nitrogen substituting for oxygen in amorphous InGaZnO$_4$ (at an O site originally bonded to Ga at 1.82 Å, Zn at 2.01 Å, In at 2.11 Å) was studied in HISS (remark: a learned potential made the glass; not checked against measurements, and a related check on crystals missed; a single hole may be bound too weakly; one site in one model), where its (+1/0) defect level below the bottom of the conduction band equals 1.16 eV, its (0/-1) defect level below the bottom of the conduction band equals 1.50 eV, its (+1/0) defect level above the top of the valence band equals 2.09 eV and its (0/-1) defect level above the top of the valence band equals 1.76 eV.
Within HSE06 (relaxed in HSE06), N on O's site in amorphous In-Ga oxide (In:Ga = 2:1) (at an O site originally bonded to Ga at 1.83 Å, In at 2.03 Å, In at 2.11 Å) (remark: a learned potential made the glass; not checked against measurements, and a related check on crystals missed; the RPA puts such levels lower in energy; one site in one model) is found to have a (+1/-1) defect level below the bottom of the conduction band of 0.48 eV.
Within DFT (r2SCAN), substitutional F on the O site in amorphous In-Zn-O (In:Zn = 1:5) (at an O site originally bonded to Zn at 1.98 Å, In at 2.09 Å, In at 2.10 Å) (remark: a learned potential made the glass; not checked against measurements; one site in one model; in a larger cell the conduction band may take its electrons; includes a lasting rearrangement of the glass) is found to have a (+1/-1) defect level below the bottom of the conduction band of -0.76 eV.
Within DD-PBE0, N on O's site in amorphous Ga-Zn oxide (Ga:Zn = 1:5) (at an O site originally bonded to Ga at 1.81 Å, Zn at 1.86 Å, Zn at 1.92 Å) (remark: a learned potential made the glass; not checked against measurements, and a related check on crystals missed; one site in one model; includes a lasting rearrangement of the glass) is found to have a (+1/-1) defect level below the bottom of the conduction band of 0.95 eV and a (+1/-1) defect level above the top of the valence band of 2.65 eV.
interstitial molecular O$_2$ in amorphous In-Ga-Zn-O with In:Ga:Zn of 10:1:1 (at a site beside a void where it rests at charge 0 as a triplet O2 molecule, with O bonded to In at 2.61 Å, and O bonded to Zn at 2.40 Å) was studied in hybrid DFT (HSE06) (remark: a learned potential made the glass; not checked against measurements, and a related check on crystals missed; one site in one model), where its (0/-2) defect level below the bottom of the conduction band equals 0.47 eV, its (0/-1) defect level below the bottom of the conduction band equals 0.54 eV and its (-1/-2) defect level below the bottom of the conduction band equals 0.40 eV.
substitutional Cl on the O site in amorphous In-Zn-O (In:Zn = 1:2) (at an O site originally bonded to Zn at 1.88 Å, In at 2.03 Å, In at 2.05 Å) was studied in hybrid DFT (HSE06) (remark: a learned potential made the glass; not checked against measurements; one site in one model; the ion has left its site, so it's more like an interstitial near a neutral vacancy; includes a lasting rearrangement of the glass), where its (+1/-1) defect level below the bottom of the conduction band equals -0.52 eV.
interstitial O in amorphous In-Ga-Zn oxide (In:Ga:Zn = 3:2:1) (at a site where it rests at charge 0 as a peroxide ion, with O bonded to Ga at 1.91 Å, In at 2.16 Å, and O bonded to Zn at 1.98 Å, Ga at 2.01 Å) was studied in DFT (r2SCAN) (remark: a learned potential made the glass; not checked against measurements, and a related check on crystals missed; a single hole may be bound too weakly; one site in one model), where its (0/-1) defect level below the bottom of the conduction band equals 0.52 eV, its (-1/-2) defect level below the bottom of the conduction band equals 0.99 eV, its (0/-1) defect level above the top of the valence band equals 0.84 eV and its (-1/-2) defect level above the top of the valence band equals 0.37 eV.
Within HISS, the +2 charge state of a peroxide created by self-trapping of holes in a-Ga-Zn-O (Ga-to-Zn ratio of 5 to 1) (on atoms within a few Å of an O site at the top of the valence band, originally bonded to Ga at 1.90 Å, Ga at 1.90 Å, Zn at 2.07 Å, Ga at 2.29 Å) (remark: a learned potential made the glass; not checked against measurements, and a related check on crystals missed; one site in one model) is found to have a (+2/0) defect level below the bottom of the conduction band of 2.84 eV and a (+2/0) defect level above the top of the valence band of 1.61 eV.
N on O's site in amorphous In-Ga-Zn oxide (In:Ga:Zn = 2:1:2) (at an O site originally bonded to Ga at 1.90 Å, Zn at 2.05 Å, Zn at 2.05 Å, Zn at 2.05 Å) was studied in DD-PBE0 (remark: a learned potential made the glass; not checked against measurements, and a related check on crystals missed; a single hole may be bound too weakly; one site in one model), where its (+1/0) defect level below the bottom of the conduction band equals -0.09 eV, its (0/-1) defect level below the bottom of the conduction band equals 0.97 eV, its (+1/0) defect level above the top of the valence band equals 3.19 eV and its (0/-1) defect level above the top of the valence band equals 2.13 eV.
Within DFT (r2SCAN), substitutional N on the O site in amorphous In-Ga-O (In:Ga = 1:2) (at an O site originally bonded to Ga at 1.81 Å, Ga at 1.86 Å, In at 2.06 Å) (remark: a learned potential made the glass; not checked against measurements, and a related check on crystals missed; a single hole may be bound too weakly; one site in one model) is found to have a (+1/0) defect level below the bottom of the conduction band of 1.08 eV, a (0/-1) defect level below the bottom of the conduction band of 0.39 eV, a (+1/0) defect level above the top of the valence band of 0.69 eV and a (0/-1) defect level above the top of the valence band of 1.38 eV.
Within DFT (r2SCAN), H at an interstitial site in amorphous In-Ga-Zn oxide (In:Ga:Zn = 1:3:2 at. ratio) (168-atom sample no. 2) (remark: a learned potential made the glass; not checked against measurements; the RPA puts such levels lower in energy; the trap may ionise in a larger cell) is found to have a (+1/-1) charge transition level below the conduction band minimum, between the most stable site of each charge state of -0.69 eV.